Crystal  Symmetry  System  Functional  Remark  Result
AlBN₂  P4̄m2  +1.5% (110) biaxial strain  DFT (r2SCAN)  -  energy relative to the unstrained cell 5.138 meV/atom; mean in-plane stress, positive in tension 6.962 GPa
double perovskite Ba₂ScTaO₆  -  -  r2SCAN+D3(BJ)-ATM  -  lowest optical phonon at the zone centre (negative if imaginary) 112.0 cm⁻¹; mean electronic relative permittivity 4.555; long-wavelength refractive index (mean over directions) 2.134; birefringence (extraordinary less ordinary index) 0.000
SnGe2SiS8  P-4  -  TASK  doubtful  hole mass (harmonic mean over directions) 1.614 m_e
LaZnSbN  R3m  on the lattice of LaZnAsN  r2SCAN+D3(BJ)-ATM+SOC  -  density of states within about 0.2 eV of the Fermi level 0.574 states/eV per atom; mean Fermi velocity 3.606 10⁵ m/s